Simulation summary

With RPBE//r2SCAN+rVV10, we obtain for the removal of one surface atom as CuBr(g) on Br adsorbed on clean Cu(110), coverage 8.4 nm⁻² (0.72 nm² slab cell) (remark: not checked against measurements; an upper bound) a removal energy of the most easily removed site found, with surface species providing any ligands of 1.52 eV. With r2SCAN+rVV10, we obtain for the removal of one surface atom as HfF4(g) on F-substituted m-HfO2(-111), initially bare, with 1.5 O per nm² removed and 2 F added for each (1.31 nm² slab cell) (remark: not checked against measurements; an upper bound) a removal energy of the most easily removed site found, with surface species providing any ligands of 8.40 eV. With rev-vdW-DF2//r2SCAN+rVV10, we obtain for the removal of one surface atom as TiCl(g) on initially bare TiN(111), ending in Ti, after replacing 6.5 N per nm² by 3 Cl each (0.93 nm² slab cell) (remark: not checked against measurements; a rebuilt layer, which a real surface needn't reach; an upper bound; r2SCAN+rVV10's magnetism here may be an artefact; the slab may be too thin) a removal energy of the most easily removed site found, with surface species providing any ligands of 5.13 eV. Calculations on the removal of one surface atom as SiF2(g) on Si(111), each top Si atom capped by one H, after adsorption of 3.5 HF nm⁻² (1.15 nm² slab cell) with r2SCAN+rVV10 (remark: not checked against measurements; a rebuilt layer, which a real surface needn't reach; an upper bound) yield a removal energy of the most easily removed site found, with surface species providing any ligands of 2.41 eV. Calculations on the removal of one surface atom as ZnBr2(g) on OH-terminated a-InGaZnO4 (rearranged) after substitution of Br for 6.9 OH per nm² (1.16 nm² slab cell) with RPBE//r2SCAN+rVV10 (remark: not checked against measurements; a rebuilt layer, which a real surface needn't reach; an upper bound; one patch of a glass that a learned potential made) yield a removal energy of the most easily removed site found, with surface species providing any ligands of 0.42 eV. Calculations on the removal of one surface atom as AlO(g) on O adsorbed on clean Al(111), coverage 7.3 nm⁻² (0.83 nm² slab cell) with r2SCAN+rVV10 (remark: not checked against measurements; an upper bound) yield a removal energy of the most easily removed site found, with surface species providing any ligands of 6.90 eV. Calculations on the removal of one surface atom as NH3(g) on HBr-adsorbed AlN(10-10) (surface density 9.7 HBr nm⁻², no preadsorbed species) (0.93 nm² slab cell) with RPBE//r2SCAN+rVV10 (remark: not checked against measurements; a rebuilt layer, which a real surface needn't reach; an upper bound) yield a removal energy of the most easily removed site found, with surface species providing any ligands of 2.64 eV. Calculations on the removal of one surface atom as SiBr(g) on Si0.5Ge0.5(100)-(2×1), with one H on each dimer atom, after replacing 3.3 H per nm² by Br (1.23 nm² slab cell) with r2SCAN+rVV10 (remark: not checked against measurements; an upper bound; one random arrangement of the alloy) yield a removal energy of the most easily removed site found, with surface species providing any ligands of 5.80 eV.